{"compound": "Nb5TaSn2", "space_group": "P-4m2, no. 115", "method": "HISS+SOC", "density of electronic states g(E) within roughly 0.2 eV on either side of the Fermi level [states/eV per atom]": 0.786}
{"compound": "Nb5Fe", "space_group": "Cmmm, no. 65", "system": "in the V5Fe lattice", "method": "HSE06", "density of electronic states g(E) within roughly 0.2 eV on either side of the Fermi level [states/eV per atom]": 0.458}
{"compound": "TaRh", "space_group": "P4/mmm, no. 123", "system": "in the VRh lattice", "method": "r2SCAN", "density of electronic states g(E) within roughly 0.2 eV on either side of the Fermi level [states/eV per atom]": 0.590, "average electron speed at the Fermi level [10⁵ m/s]": 7.691}
{"compound": "TmBi2O4Br", "space_group": "P4/mmm, no. 123", "method": "PBEsol+U", "remark": "doubtful: the run may have ended in a false, metastable or unconverged electronic or spin state", "density of electronic states g(E) within roughly 0.2 eV on either side of the Fermi level [states/eV per atom]": 0.653, "spin polarization near the Fermi level [%]": -87.24, "largest local magnetic moment (spin contribution) [μB]": 1.815}
{"compound": "Zr4SiC2Sb", "space_group": "P-6m2, no. 187", "method": "HSE06", "density of electronic states g(E) within roughly 0.2 eV on either side of the Fermi level [states/eV per atom]": 0.390}
{"compound": "Cr3N", "space_group": "P-6m2", "system": "on the lattice of Co3N", "method": "LDA", "density of electronic states g(E) within roughly 0.2 eV on either side of the Fermi level [states/eV per atom]": 1.252, "average electron speed at the Fermi level [10⁵ m/s]": 2.237}
{"compound": "CuSnBi", "space_group": "P6_3mc, no. 186", "method": "r2SCAN", "density of electronic states g(E) within roughly 0.2 eV on either side of the Fermi level [states/eV per atom]": 0.383}
{"compound": "LaLiZn2Al", "space_group": "Imm2", "system": "on the lattice of LaPdZn2Al", "method": "r²SCAN+D3(BJ)", "density of electronic states g(E) within roughly 0.2 eV on either side of the Fermi level [states/eV per atom]": 0.799}
{"compound": "ZrNiCuAl", "space_group": "F-43m", "system": "-0.75% biaxial strain in the (001) plane", "method": "r2SCAN", "density of electronic states g(E) within roughly 0.2 eV on either side of the Fermi level [states/eV per atom]": 0.419, "average electron speed at the Fermi level [10⁵ m/s]": 3.857, "ΔE vs. the undeformed cell [meV atom⁻¹]": 0.791, "mean in-plane normal stress in the tension-positive convention [GPa]": -1.290}
{"compound": "LaPdGa3", "space_group": "I4mm, no. 107", "method": "optB88-vdW", "density of electronic states g(E) within roughly 0.2 eV on either side of the Fermi level [states/eV per atom]": 0.459}
{"compound": "TiIr7", "space_group": "Fm-3m, no. 225", "system": "(001) biaxial strain, ε_∥ = +2%, ε_⊥ = 0", "method": "HSE06", "density of electronic states g(E) within roughly 0.2 eV on either side of the Fermi level [states/eV per atom]": 0.712, "ΔE vs. the undeformed cell [meV atom⁻¹]": 28.28, "mean in-plane normal stress in the tension-positive convention [GPa]": 15.28}
{"compound": "BaSrAu2", "space_group": "P4/mmm, no. 123", "method": "HSE06", "density of electronic states g(E) within roughly 0.2 eV on either side of the Fermi level [states/eV per atom]": 0.560, "Hill shear modulus [GPa]": 15.41, "VRH Young's modulus [GPa]": 40.24, "c11 [GPa]": 53.22, "c12 [GPa]": 25.20, "c13 [GPa]": 23.63}
{"compound": "Nb5Ga", "space_group": "P2/m, no. 10", "system": "-1.5% axial strain in the [100] direction", "method": "HSE06", "density of electronic states g(E) within roughly 0.2 eV on either side of the Fermi level [states/eV per atom]": 0.742}
{"compound": "Pt5GaP", "space_group": "P4/mmm, no. 123", "system": "in the Pt5SnP lattice", "method": "SCAN", "density of electronic states g(E) within roughly 0.2 eV on either side of the Fermi level [states/eV per atom]": 0.201}
{"compound": "AlB2-type zirconium diboride", "system": "[0001]–[1-100] shear strain: +4.5%", "method": "HISS", "density of electronic states g(E) within roughly 0.2 eV on either side of the Fermi level [states/eV per atom]": 0.081, "ΔE vs. the undeformed cell [meV atom⁻¹]": 18.57, "shear stress component [GPa]": 13.08}
{"compound": "V2Co3Ni", "space_group": "Cmmm, no. 65", "method": "HSE06", "density of electronic states g(E) within roughly 0.2 eV on either side of the Fermi level [states/eV per atom]": 0.661}